compound & space group & functional & plasma energy ħω_p [eV] & Fermi-surface rms average of v$_{F}$ [×10⁵ m/s] & electrical resistivity times electron MFP [×10⁻¹⁶ Ω m²] & lowest Drude plasma frequency [eV] & ħω_p (max) [eV] & resistivity scaling figure of merit ρλ for the best axis [×10⁻¹⁶ Ω m²] \\
\hline
BaSrFeO$_{4}$ & Cmcm, #63 & r2SCAN+U & 1.95 & 4.94 & 69.1 & 0.56 & 2.37 & 47.7 \\
Zr$_{6}$InC & R$\bar{3}$, #148 & r2SCAN & 2.05 & 2.46 & 30.9 & 2.01 & 2.14 & 28.9 \\
tetragonal dysprosium nickel borocarbide & I4/mmm, tetragonal & r2SCAN & 4.77 & 4.09 & 10.0 & 4.31 & 4.99 & 9.22 \\
MgHfZr$_{6}$ & P4/mmm, #123 & r2SCAN & 3.31 & 2.81 & 13.5 & 2.62 & 3.61 & 11.3 \\
YMgSn$_{3}$ & Pbcm, #57 & r2SCAN & 4.24 & 6.10 & 18.8 & 3.21 & 4.89 & 16.1 \\
Ni$_{2}$Ru$_{2}$Rh$_{7}$ & P$\bar{1}$, #2 & r2SCAN & 4.33 & 2.88 & 8.40 & 4.00 & 4.64 & 7.35 \\
HfNb$_{3}$S$_{6}$ & P6$_{3}$22, #182 & r2SCAN & 1.03 & 1.52 & 79.9 & 0.85 & 1.32 & 56.6 \\
Ca$_{2}$AuSb & P4/mmm, #123 & r2SCAN+rVV10 & 4.08 & 7.68 & 24.0 & 2.27 & 6.29 & 10.4 \\